The random-alloy phase of Ni0.233Fe0.767Al [Pm-3m] was studied in DFT (r2SCAN) (remark: The cell didn't keep the structure that is given, since it was strained by 5%, so its values are those of a distorted form), where its average Ni–Al bond length equals 2.49 Å and its average Fe–Al bond length equals 2.53 Å. Within DFT (r2SCAN), a random alloy of Pt2.25Sc0.75In [Pm-3m] (remark: The cell didn't keep the structure that is given, since its atoms moved up to 1.0 Å from their sites and it was strained by 8%, so its values are those of a distorted form) is found to have an average interatomic distance between bonded Pt atoms of 3.03 Å, an average Pt–Sc bond length of 2.84 Å, an average Pt–In bond length of 2.94 Å, an average interatomic distance between bonded Sc atoms of 3.30 Å and an average Sc–In bond length of 3.08 Å. The random-alloy phase of Pb0.733Sc0.267Se [Fm-3m] was studied in r²SCAN+rVV10 (remark: The cell didn't keep the structure that is given, since its atoms moved up to 1.1 Å from their sites and it was strained by 9%, so its values are those of a distorted form), where its average Pb–Se bond length equals 3.22 Å and its average Sc–Se bond length equals 2.77 Å. A random alloy of Hg0.943Sr0.057Se [F-43m] was studied in r²SCAN+rVV10 (remark: The cell didn't keep the structure that is given, since its atoms moved up to 1.9 Å from their sites, so its values are those of a distorted form), where its average Hg–Se bond length equals 2.69 Å and its average Sr–Se bond length equals 3.21 Å. The random-alloy phase of GeSnTe (Ge content 24.4%) [Fm-3m] was studied in r²SCAN+rVV10 (remark: The cell didn't keep the structure that is given, since the atoms of one kind of site moved 0.12 Å together, so its values are those of a distorted form), where its average Ge–Te bond length equals 3.09 Å and its average Sn–Te bond length equals 3.17 Å. A random alloy of Ge0.625Zn0.375Se [Pnma] was studied in r²SCAN+rVV10 (remark: The cell didn't keep the structure that is given, since its atoms moved up to 1.7 Å from their sites and it was strained by 10%, so its values are those of a distorted form; The semilocal gap was 0.05 eV narrower at other k-points than at the end members' valleys, so the gap is too wide by about that), where its average Ge–Se bond length equals 2.61 Å and its average Zn–Se bond length equals 2.44 Å. The random-alloy phase of SrZr0.25Sn0.75O3 [I4/mcm] was studied in DFT (r2SCAN) (remark: The cell didn't keep the structure that is given, since the atoms of one kind of site moved 0.32 Å together, so its values are those of a distorted form), where its average Zr–O bond length equals 2.08 Å and its average Sn–O bond length equals 2.06 Å. Within r²SCAN+rVV10, a random alloy of Pb0.633Rh0.367Se [Fm-3m] (remark: The cell didn't keep the structure that is given, since its atoms moved up to 1.2 Å from their sites and it was strained by 4%, so its values are those of a distorted form) is found to have an average Pb–Se bond length of 3.16 Å and an average Rh–Se bond length of 2.68 Å. Within DFT (r2SCAN), a random alloy of Ta0.5Au0.5 [Im-3m] (remark: The cell didn't keep the structure that is given, since it was strained by 19%, so its values are those of a distorted form) is found to have an average interatomic distance between bonded Ta atoms of 2.91 Å, an average Ta–Au bond length of 2.90 Å and an average interatomic distance between bonded Au atoms of 2.93 Å. The random-alloy phase of SrHf0.5Zr0.5O3 [I4/mcm] was studied in DFT (r2SCAN) (remark: The cell didn't keep the structure that is given, since the atoms of one kind of site moved 0.35 Å together, so its values are those of a distorted form), where its average Hf–O bond length equals 2.08 Å and its average Zr–O bond length equals 2.10 Å. The random-alloy phase of LaBiSn2O7 [Fd-3m] was studied in DFT (r2SCAN) (remark: The cell didn't keep the structure that is given, since the atoms of one kind of site moved 0.26 Å together, so its values are those of a distorted form), where its average La–O bond length equals 2.56 Å and its average Bi–O bond length equals 2.58 Å. Within r²SCAN+rVV10, the random-alloy phase of (As0.75Ni0.25)2Se3 [P21/c] (remark: The cell didn't keep the structure that is given, since its atoms moved up to 0.9 Å from their sites, so its values are those of a distorted form) is found to have an average As–Se bond length of 2.52 Å and an average Ni–Se bond length of 2.39 Å. Within DFT (r2SCAN), the random-alloy phase of Co0.492Al0.508 [Fm-3m] (remark: The cell didn't keep the structure that is given, since it was strained by 26%, so its values are those of a distorted form) is found to have an average interatomic distance between bonded Co atoms of 2.68 Å, an average Co–Al bond length of 2.62 Å and an average interatomic distance between bonded Al atoms of 2.79 Å. Within DFT (r2SCAN), the random-alloy phase of Zn0.622Sn0.378S [F-43m] (remark: The cell didn't keep the structure that is given, since its atoms moved up to 2.1 Å from their sites, the atoms of one kind of site moved 0.29 Å together and it was strained by 4%, so its values are those of a distorted form) is found to have an average Zn–S bond length of 2.36 Å and an average Sn–S bond length of 2.84 Å. Within DFT (r2SCAN), a random alloy of TeO1.25S0.75 [P41212] (remark: The cell didn't keep the structure that is given, since its atoms moved up to 1.7 Å from their sites and it was strained by 5%, so its values are those of a distorted form) is found to have an average Te–O bond length of 1.90 Å and an average Te–S bond length of 2.37 Å. Within DFT (r2SCAN), the random-alloy phase of Zn0.75Pt0.25O [P63mc] (remark: The cell didn't keep the structure that is given, since its atoms moved up to 1.2 Å from their sites, so its values are those of a distorted form) is found to have an average Zn–O bond length of 2.00 Å and an average Pt–O bond length of 2.18 Å. Within r²SCAN+rVV10, the random-alloy phase of B0.875Ga0.125N [P63/mmc] (remark: The cell didn't keep the structure that is given, since its atoms moved up to 1.2 Å from their sites, so its values are those of a distorted form) is found to have an average B–N bond length of 1.46 Å and an average Ga–N bond length of 1.82 Å. Within DFT (r2SCAN), the random-alloy phase of Zn0.756Pb0.244S [F-43m] (remark: The cell didn't keep the structure that is given, since its atoms moved up to 1.6 Å from their sites and it was strained by 4%, so its values are those of a distorted form) is found to have an average Zn–S bond length of 2.37 Å and an average Pb–S bond length of 2.83 Å. Within r²SCAN+rVV10, the random-alloy phase of Pb0.233La0.767Te [Fm-3m] (remark: The cell didn't keep the structure that is given, since its atoms moved up to 1.5 Å from their sites, so its values are those of a distorted form) is found to have an average Pb–Te bond length of 3.59 Å and an average La–Te bond length of 3.28 Å. Within DFT (r2SCAN), the random-alloy phase of La3Ir0.125Ta0.875O7 [Cmcm] (remark: The cell didn't keep the structure that is given, since the atoms of one kind of site moved 0.14 Å together, so its values are those of a distorted form) is found to have an average Ir–O bond length of 1.98 Å and an average Ta–O bond length of 2.00 Å. The random-alloy phase of Ge0.625Rh0.375Se [Pnma] was studied in r²SCAN+rVV10 (remark: The cell didn't keep the structure that is given, since its atoms moved up to 0.9 Å from their sites, so its values are those of a distorted form), where its average interatomic distance between bonded Ge atoms equals 3.05 Å, its average Ge–Rh bond length equals 2.46 Å, its average Ge–Se bond length equals 2.69 Å, its average interatomic distance between bonded Rh atoms equals 2.96 Å and its average Rh–Se bond length equals 2.49 Å. Within DFT (r2SCAN), the random-alloy phase of Sr0.886Ba0.114O2 [I4/mmm] (remark: The cell didn't keep the structure that is given, since the atoms of one kind of site moved 0.15 Å together, so its values are those of a distorted form) is found to have an average Sr–O bond length of 2.68 Å and an average Ba–O bond length of 2.76 Å. Within DFT (r2SCAN), a random alloy of SrHf0.75Ru0.25O3 [I4/mcm] (remark: The cell didn't keep the structure that is given, since the atoms of one kind of site moved 0.27 Å together, so its values are those of a distorted form) is found to have an average Hf–O bond length of 2.07 Å and an average Ru–O bond length of 2.01 Å. The random-alloy phase of Pb0.5Y0.5Te [Fm-3m] was studied in r²SCAN+rVV10 (remark: The cell didn't keep the structure that is given, since its atoms moved up to 2.0 Å from their sites, so its values are those of a distorted form), where its average Pb–Te bond length equals 3.59 Å and its average Y–Te bond length equals 3.16 Å.